Q: What does r²SCAN molecular dynamics give for the recoil ejection of AlO from the surface of initially clean Al(110) with 2.2 O atoms added per nm² (kick along the outward normal to the group AlO as a whole with ligands that it shared with its neighbours, which has 6 Al-Al, 1 Al-O and 2 O-Al bonds to the surface and whose Al lies 1.29 Å below the highest atom, 0.90 nm² cell at 0 K, one trajectory after a recoil of 8.59 eV, the departing fragment being the kicked atoms with any ligands that hung on them, less any that have broken away)?
A: The peak force opposing the fragment's departure is 4.49 eV/Å and the height gained by the departing fragment at the maximum pull-back force is 0.61 Å.

Q: What does r²SCAN molecular dynamics give for the recoil ejection of HfF2 from the surface of F-exchanged hydroxylated monoclinic HfO₂(1̄11) slab with 2.3 terminal and 2.3 bridging OH nm⁻² and 3.1 F nm⁻² in place of OH (kick along the outward normal to the group HfF2 as a whole with ligands that it shared with its neighbours, which has 5 Hf-O and 1 F-Hf bonds to the surface and whose Hf lies 1.85 Å below the highest atom, 1.31 nm² cell at 0 K, one trajectory after a recoil of 17.37 eV, the departing fragment being the kicked atoms with any ligands that hung on them, less any that have broken away) (remark: may be off, as the trajectory didn't conserve energy well)?
A: The peak force opposing the fragment's departure is 7.52 eV/Å and the height gained by the departing fragment at the maximum pull-back force is 2.32 Å.